Q: What does r²SCAN give for interstitial H in amorphous InGaZnO4 (cooled at 3 K/ps) (charge -1, as a hydroxyl whose O is bonded to Zn at 1.93 Å, Zn at 2.04 Å, In at 2.23 Å, with the next O 1.6 Å from H) (remark: a learned potential made the glass; this method's wavenumbers just missed their lab check)?
A: The harmonic O-H stretching frequency is 2993 cm-1, the bond length d(O-H) is 0.999 Å and the Bader charge of H is 0.63 e.

Task: estimate the ωB97X-D3(BJ) result for the gas-phase Mo(CO)5···Si(OH)(NH2)3 prereaction complex leading to MoH(OSi(NH2)3)(CO)5 (singlet; second reactant: a molecular model of a silanol on nitride; surface modeled: silicon nitride).
Answer: relative entropy at 298 K and 1 bar (vs. separated reactants) -179.8 J/(mol K), molybdenum–nitrogen interatomic distance for the additional bond joining the reactants 2.35 Å, Mayer bond order (MBO) of the additional Mo–N bond linking the reactants 0.37 and Hirshfeld group charge Q of the atoms originating from the first reactant -0.17 e